DFT results

LDA predicts that NbRe₄ in I4/mmm, tetragonal has an average DOS within approximately ±0.2 eV of the Fermi level of 0.914 states/eV per atom.
r²SCAN+D3(BJ)-ATM gives ordered ZnTe₀.₅Se₀.₅ in P4̄m2, tetragonal an average volume per atom of 25 Å3/atom.
MS-B86bl predicts that Y₃C₂ in P3̄m1, trigonal has a formation enthalpy of -0.4 eV per atom.
LC-ωPBE predicts that full-Heusler NbFe₂Al in Fm3̄m, cubic (+1% biaxial strain in the (110) plane) has a theoretical minimum direct energy gap of 5.551 eV, an E_strain of 4.163 meV atom⁻¹ and an average in-plane stress (tensile positive) of 6.009 GPa.
r2SCAN predicts that LaCoAl₅ in P4/mmm, tetragonal (at 4.5 GPa) has a min. optical phonon freq. at Γ (imag. as negative) of 152.5 cm^-1.
HSE06 predicts that MgTi2Rh3 in P4/mmm has an average DOS within approximately ±0.2 eV of the Fermi level of 0.497 states/eV per atom.
HSE06 gives Y₂PdSi in Amm2, orthorhombic an average DOS within approximately ±0.2 eV of the Fermi level of 0.371 states/eV per atom and an average v_F of 4.003 10⁵ m/s.
HSE12s gives LiBa2CuBi2 in P-6m2 a theoretical minimum direct energy gap of 0.531 eV.
r²SCAN-L gives InB₃N₃P in R3m, rhombohedral an average volume per atom of 10 Å3/atom.
SG4 gives SrThF₆ in R3̄, rhombohedral an average volume per atom of 25 Å3/atom.
r2SCAN predicts that Ba2ScTiO6 in Fm-3m has an average DOS within approximately ±0.2 eV of the Fermi level of 0.678 states/eV per atom.
SevenNet-0 (machine-learned potential) predicts that ordered HgSn₀.₅Si₀.₅Bi₂ in I4̄, tetragonal has an average volume per atom of 38 Å3/atom.